Calculations on ordered MgTe$_{0.5}$Se$_{0.5}$ in P4/nmm, No. 129 (2 + 2 superlattice) with PBE yield an electron effective mass of 0.25 m_e. Calculations on ordered Hg$_{0.5}$Mg$_{0.5}$Se in P6$_3$mc, No. 186 with MS2 yield an electron effective mass of 0.07 m_e. With PBEsol, we obtain for ordered GeS$_{0.5}$Te$_{0.25}$Se$_{0.25}$ in Pm, No. 6 (3 + 3 superlattice) (remark: doubtful: the gap is so narrow that the bands may be inverted) an electron effective mass of 0.16 m_e. Calculations on Ge1 Si4 Sn1 in I-4m2, No. 119 (1 + 1 superlattice) with vdW-DF yield an electron effective mass of 0.27 m_e. Calculations on CdZnSe2 in P-4m2 with PBEsol yield an electron effective mass of 0.08 m_e. Calculations on ZnCdC2O6 in R32 (2 + 2 superlattice) with PW91 yield an electron effective mass of 0.75 m_e. Calculations on ordered Cd$_{0.75}$Zn$_{0.25}$S$_{0.5}$Se$_{0.5}$ in Pm, No. 6 with WC yield an electron effective mass of 0.09 m_e. Calculations on cesium rubidium selenide (CsRbSe) in P4/nmm, No. 129 (1 + 1 superlattice) with PBEsol yield an electron effective mass of 0.32 m_e. Calculations on ordered NaAgTe$_{0.5}$Se$_{0.5}$ in P4mm, No. 99 (1 + 1 superlattice) with MS2 yield an electron effective mass of 0.09 m_e. Calculations on LaLuO3 in P3m1 with PBE (remark: doubtful) yield an electron effective mass of 1.30 m_e. With WC, we obtain for ordered Cd$_{0.25}$Mg$_{0.75}$Se$_{0.5}$S$_{0.5}$ in Cm, No. 8 (1 + 1 superlattice) an electron effective mass of 0.19 m_e. With PBEsol+SOC, we obtain for HfSi2C3 in P63mc an electron effective mass of 0.85 m_e. With r²SCAN, we obtain for HfSnCl8 in P-1 (2 + 2 superlattice) an electron effective mass of 1.97 m_e. With PBEsol+SOC, we obtain for C3 Si2 Ti1 in P6$_3$mc, No. 186 an electron effective mass of 0.92 m_e. With LDA, we obtain for Sn2Ge2SSe3 in Pm (2 + 2 superlattice) an electron effective mass of 0.41 m_e. With PBEsol, we obtain for ordered Hf$_{0.25}$Zr$_{0.25}$Ti$_{0.5}$O$_2$ in P2, No. 3 (1 + 1 superlattice) (remark: doubtful) an electron effective mass of 3.44 m_e. Calculations on K2SeBr3Cl3 in R-3m (2 + 2 superlattice) with r²SCAN (remark: doubtful) yield an electron effective mass of 0.46 m_e. With r²SCAN, we obtain for ordered Ba$_{0.5}$Sr$_{0.5}$MnO$_3$ in P-3m1, No. 164 (2 + 2 superlattice) (remark: not the ground state) an electron effective mass of 0.95 m_e. With PBEsol, we obtain for ordered CsCdBr$_{1.5}$Cl$_{1.5}$ in R-3m, No. 166 (1 + 1 superlattice) an electron effective mass of 0.18 m_e. With r²SCAN, we obtain for ordered Ga$_{0.75}$Al$_{0.25}$Sb$_{0.5}$As$_{0.5}$ in Amm2, No. 38 (1 + 1 superlattice) an electron effective mass of 0.07 m_e. Calculations on AlGaP2 in P-4m2 (3 + 3 superlattice) with PBEsol (remark: doubtful) yield an electron effective mass of 0.35 m_e. With PBE, we obtain for ScGaInN3 in Pm (1 + 1 superlattice) an electron effective mass of 0.20 m_e. With PBE+D3(BJ), we obtain for Mo2S2TeSe in R3m (1 + 1 superlattice) an electron effective mass of 0.54 m_e. With r²SCAN, we obtain for Br1 Cl1 Cs1 I1 Sn1 in Pmmm, No. 47 (1 + 1 superlattice) an electron effective mass of 0.73 m_e.